Computed values

DFT-LDA run on tetragonal Hg4MgSeTe4 (I-4), ε_[110] = -1.5%, uniaxial finished: energy relative to the unstrained cell = 0.637 meV/atom, uniaxial stress, positive in tension = -0.424 GPa
LAK run on orthorhombic In3GaPAs3 (Pmm2), ε_[100] = +0.75%, uniaxial finished: energy relative to the unstrained cell = 0.396 meV/atom, uniaxial stress, positive in tension = 0.673 GPa
GFN1-xTB (tight binding) run on In5AlP6 (P-4m2), -2.4% uniaxial strain along [001] finished: energy relative to the unstrained cell = 2.050 meV/atom, uniaxial stress, positive in tension = -1.040 GPa
PBE+D3(BJ) run on trigonal InGa7Se8 (P3m1), under biaxial strain of -1.5% in the (0001) plane finished: energy relative to the unstrained cell = 3.855 meV/atom, mean in-plane stress, positive in tension = -1.664 GPa
PET-OMAD-S (machine-learned potential) run on MgZn3Se4 (P3m1), +4.5% biaxial strain in the (0001) plane finished: energy relative to the unstrained cell = 29.83 meV/atom, mean in-plane stress, positive in tension = 4.287 GPa
GGA-PBEsol run on orthorhombic IrNiGeSi (Pmc21), ε_[001] = +3.6%, uniaxial (remark: doubtful) finished: energy relative to the unstrained cell = 9.624 meV/atom
RPBE run on orthorhombic Li2HOI (Pnma), under +3.6% shear between [100] and [010] finished: energy relative to the unstrained cell = 0.391 meV/atom, shear stress = 0.166 GPa
WC run on Al2PAs (R3m), +1.2% biaxial strain in the (0001) plane finished: energy relative to the unstrained cell = 3.228 meV/atom, mean in-plane stress, positive in tension = 1.996 GPa
GGA-PBE run on rhombohedral InGaPAs (R3m), under biaxial strain of -0.75% in the (0001) plane finished: energy relative to the unstrained cell = 1.265 meV/atom, mean in-plane stress, positive in tension = -1.025 GPa
r²SCAN run on cubic TiHfO4 (F-43m), under biaxial strain of +0.5% in the (001) plane finished: energy relative to the unstrained cell = 0.244 meV/atom, mean in-plane stress, positive in tension = 0.297 GPa
GGA-PBEsol run on trigonal Ag3Cu4Al3 (P3m1), under biaxial strain of +4.5% in the (0001) plane (remark: doubtful) finished: energy relative to the unstrained cell = 26.48 meV/atom
Tersoff (force field) run on rhombohedral GeSi7 (R3), under biaxial strain of -1.5% in the (0001) plane finished: energy relative to the unstrained cell = 4.212 meV/atom, mean in-plane stress, positive in tension = -2.440 GPa
DFT-LDA run on rutile (TiO2), under biaxial strain of +0.5% in the (001) plane finished: energy relative to the unstrained cell = 0.657 meV/atom, mean in-plane stress, positive in tension = 2.002 GPa
PET-OMat-S (machine-learned potential) run on cubic perovskite LaAlO3, ε_[001] = -1%, uniaxial finished: energy relative to the unstrained cell = 0.925 meV/atom, uniaxial stress, positive in tension = -2.683 GPa
PBE+D3(BJ) run on rhombohedral WSSe (R3m), under biaxial strain of +1.5% in the (0001) plane finished: energy relative to the unstrained cell = 6.525 meV/atom, mean in-plane stress, positive in tension = 3.772 GPa
MACE-MPA-0 (machine-learned potential) run on M'-YTaO4, under biaxial strain of -0.75% in the (001) plane finished: energy relative to the unstrained cell = 0.955 meV/atom, mean in-plane stress, positive in tension = -1.654 GPa
PET-OMat-S (machine-learned potential) run on SnCdSSe, two-dimensional (2D) nanosheet, in-plane strain: -1.6%, biaxial finished: energy relative to the unstrained cell = 1.785 meV/atom, mean in-plane stress, positive in tension = -0.375 N/m
PET-OMat-S (machine-learned potential) run on rhombohedral ZnNi3O4 (R-3m), under biaxial strain of +2% in the (0001) plane, other dimensions fixed finished: energy relative to the unstrained cell = 10.35 meV/atom, mean in-plane stress, positive in tension = 8.110 GPa
PET-MAD-S 1.6 (machine-learned potential) run on Nb7Co6 μ phase, under biaxial strain of +1.5% in the (0001) plane finished: energy relative to the unstrained cell = 6.399 meV/atom, mean in-plane stress, positive in tension = 4.734 GPa
rigid-ion Morse (force field) run on tetragonal Zr2GeSiO8 (I-4), under biaxial strain of -2% in the (100) plane finished: energy relative to the unstrained cell = 12.39 meV/atom, mean in-plane stress, positive in tension = -10.05 GPa
GGA-PBEsol run on orthorhombic NaBF4, under biaxial strain of +0.5% in the (100) plane finished: energy relative to the unstrained cell = -0.001 meV/atom, mean in-plane stress, positive in tension = 0.285 GPa
EAM (force field) run on tetragonal Fe7Ni (P4/mmm), under +1.5% shear between [110] and [001] finished: energy relative to the unstrained cell = 1.127 meV/atom, shear stress = 2.075 GPa
SevenNet-0 (machine-learned potential) run on TiHf2NbO8 (Pmmm), -1.2% biaxial strain in the (100) plane finished: energy relative to the unstrained cell = 3.221 meV/atom, mean in-plane stress, positive in tension = -3.598 GPa
MACE-MPA-0 (machine-learned potential) run on trigonal SnGe4Si (P3m1), under biaxial strain of -2.25% in the (11-20) plane finished: energy relative to the unstrained cell = 9.853 meV/atom, mean in-plane stress, positive in tension = -2.908 GPa
r²SCAN run on orthorhombic HfSn3O8 (C222), under biaxial strain of -2.25% in the (001) plane finished: energy relative to the unstrained cell = 8.722 meV/atom, mean in-plane stress, positive in tension = -4.352 GPa
GGA-PBEsol run on orthorhombic CdZnSnO4 (Imma), ε_[100] = -4.5%, uniaxial finished: energy relative to the unstrained cell = 10.14 meV/atom, uniaxial stress, positive in tension = -5.500 GPa
GGA-PBEsol run on hexagonal Sn6SiO8 (P63mc), under biaxial strain of -2.4% in the (0001) plane finished: energy relative to the unstrained cell = 6.672 meV/atom, mean in-plane stress, positive in tension = -2.380 GPa
GGA-PBEsol run on cubic In4PAs3 (P-43m), ε_[111] = -0.8%, uniaxial finished: energy relative to the unstrained cell = 0.360 meV/atom, uniaxial stress, positive in tension = -0.604 GPa
GGA-PBE run on trigonal In2Ga3AlSb6 (P3m1), under +3% shear between [1-100] and [11-20] finished: energy relative to the unstrained cell = 2.105 meV/atom, shear stress = 0.748 GPa
MACE-MPA-0 (machine-learned potential) run on trigonal K3NaSe2O8, ε_[1-100] = +3%, uniaxial finished: energy relative to the unstrained cell = 1.846 meV/atom, uniaxial stress, positive in tension = 1.131 GPa
rigid-ion Morse (force field) run on quartz (SiO2) (P3221), [0001] axis strained by +3%, remaining dimensions unchanged finished: energy relative to the unstrained cell = 3.495 meV/atom, uniaxial stress, positive in tension = 2.820 GPa
r²SCAN run on hexagonal WS2 (P63/mmc), ε_[11-20] = +1%, uniaxial (remark: doubtful: it includes the strain energy of another functional's geometry) finished: energy relative to the unstrained cell = -1.262 meV/atom